Computed values

With DFT-HSE06, we obtain for the (001) surface of CuAu-ordered Ga2SbAs in P-4m2 (ending in half a plane of Ga over Sb, from the bulk band edges) an ionization energy of 4.57 eV.
Calculations on the BiSnBS4 (100) surface in P21 (top layer half a layer of S, then B, from the bulk band edges) with DFT-HSE06 yield an ionization energy of 6.04 eV.
With DFT-HSE06, we obtain for the ordered Mg0.5Zn0.5O (100) surface in Pna21 (top layer MgZnO2, then MgZnO2, from the bulk band edges) an ionization energy of 6.88 eV.
Calculations on the FeAl2F9 (0001) surface in P-3m1 (top layer half a layer of F, then Al, from the bulk band edges) with DFT-HSE06 yield an ionization energy of 13.03 eV.
With DFT-HSE06, we obtain for the Sn2IF3 (100) surface in Cmcm (top layer Sn2IF3, then Sn2IF3, from the bulk band edges) an ionization energy of 5.75 eV.
With DFT-HSE06, we obtain for the Ni2Ge3O8 (100) surface in C2/m (top layer Ni, then 2 O, from the bulk band edges) an ionization energy of 6.51 eV.
Calculations on the (0001) surface of Pb2O3 in R-3 (ending in Pb over 3 O, from the bulk band edges) with DFT-r2SCAN yield an ionization energy of 5.10 eV.
With DFT-HSE06, we obtain for the manganese phosphorus triselenide (01-12) surface in R-3 (top layer P, then 2 Se, from the bulk band edges) an ionization energy of 6.27 eV.
With DFT-r2SCAN, we obtain for the (100) surface of perovskite SrHfS3 in Pnma (ending in 2 S over Sr, from the bulk band edges) an ionization energy of 6.40 eV.
Calculations on the ZnPtF6 (11-26) surface in R-3 (top layer 2 F (out of 3 F), then F (out of 3 F) and ZnPt, from the bulk band edges) with DFT-r2SCAN yield an ionization energy of 9.31 eV.
With DFT-r2SCAN, we obtain for the (11-2) surface of CaAlTaO5 in C2/c (ending in O over O and CaAlO, from the bulk band edges) an ionization energy of 7.97 eV.
With DFT-HSE06, we obtain for the DyP5 (10-2) surface in P21/m (top layer half a layer of P, then DyP2, from the bulk band edges) (remark: 4f levels left out) an ionization energy of 6.00 eV.
Calculations on the Mg2Ti3O8 (100) surface in C2/m (top layer Mg, then 4 O, from the bulk band edges) with DFT-HSE06 yield an ionization energy of 6.68 eV.
Calculations on the (001) surface of InTiVF6 in C2/c (ending in half a plane of In over 3 F, from the bulk band edges) with DFT-HSE06 yield an ionization energy of 4.83 eV.
With DFT-r2SCAN, we obtain for the (103) surface of BaMg2P2 in I4/mmm (ending in Mg over P, from the bulk band edges) an ionization energy of 3.89 eV.
Calculations on the (100) surface of SrEr2S4 in Pnma (ending in Sr over S, from the bulk band edges) with DFT-r2SCAN (remark: 4f levels left out) yield an ionization energy of 4.86 eV.
Calculations on the half-Heusler niobium iron antimonide (100) surface (top layer half a layer of Fe, then NbSb, from the bulk band edges) with DFT-HSE06 yield an ionization energy of 4.05 eV.
Calculations on the half-Heusler ScRhTe (111) surface (top layer half a layer of Te, then Sc, from the bulk band edges) with DFT-r2SCAN yield an ionization energy of 4.49 eV.
Calculations on the CsTbS2 (10-11) surface in R-3m (top layer half a layer of Cs, then S, from the bulk band edges) with DFT-HSE06 (remark: 4f levels left out) yield an ionization energy of 4.57 eV.
Calculations on the Ba2SrO3 (10-12) surface in P-3m1 (top layer Ba2SrO3, then Ba2SrO3, from the bulk band edges) with DFT-r2SCAN yield an ionization energy of 3.59 eV.
Calculations on the ordered Ga0.75Al0.25Sb (110) surface in P-43m (top layer GaAlSb2, then Ga2Sb2, from the bulk band edges) with r2SCAN+rVV10 yield an ionization energy of 4.76 eV.
With DFT-HSE06, we obtain for the RuSi2 (001) surface in Cmce (top layer 2 Si, then 2 Ru, from the bulk band edges) an ionization energy of 4.66 eV.
With DFT-r2SCAN, we obtain for the BaZn2(BO3)2 (001) surface in P212121 (top layer half a layer of O, then Ba, B, O, Zn, 3 O, Zn, BO, BO, Zn, 3 O, Zn, O, B, Ba, 2 O and Ba, from the bulk band edges) an ionization energy of 5.63 eV.
With r2SCAN+rVV10, we obtain for the Y2MgSe4 (100) surface in Fd-3m (top layer half a layer of Mg, then Y2Se4, from the bulk band edges) an ionization energy of 5.66 eV.